transition-state theory on optB88-vdW//r2SCAN+rVV10 predicts that the reaction [C2H3O2]* + Ru(EtCp)2 → EtCp* + [C2H3O2]Ru(EtCp)* (Ru(EtCp)2 = bis(ethylcyclopentadienyl)ruthenium) at a full inhibitor layer of acetic acid (bound by AcOH → C2H3O2* + ½ H2; 6.7 per nm²) on bare Cu(111) (1.48 nm² cell, gas at 10 Pa) (remark: not checked against measurements; a surface atom is drawn up, over an unknown barrier; from a constrained structure, not a true saddle; the final products' energy is unknown; with estimated vibrations) has a log10 of the net rate per site in s⁻¹, ignoring competing reactions (150 °C) of -42.5, a log10 of the net rate per site in s⁻¹, ignoring competing reactions (250 °C) of -34.5 and a log10 of the net rate per site in s⁻¹, ignoring competing reactions (350 °C) of -29.0. transition-state theory on HSE06-D3(BJ)//r2SCAN+rVV10 gives the reaction [CHO2]* + Ru(EtCp)2 → EtCp* + [CHO2]Ru(EtCp) (Ru(EtCp)2 = bis(ethylcyclopentadienyl)ruthenium) at a full inhibitor layer of HCOOH (bound by HCOOH + NH2* → CHO2* + NH3; 4.3 per nm²) on amorphous Si3N4 with 4.3 NH2 and 4.3 NH per 100 Å² of surface (1.16 nm² cell, gas at 10 Pa) (remark: not checked against measurements; a higher saddle may lie on the way; from a constrained structure, not a true saddle; its edge-sharing tetrahedra may be unusually reactive; one patch of a glass that a learned potential made; the slab has a lower form; with estimated vibrations) a log10 of the net rate per site in s⁻¹, ignoring competing reactions (150 °C) of -41.8, a log10 of the net rate per site in s⁻¹, ignoring competing reactions (250 °C) of -34.1 and a log10 of the net rate per site in s⁻¹, ignoring competing reactions (350 °C) of -28.8.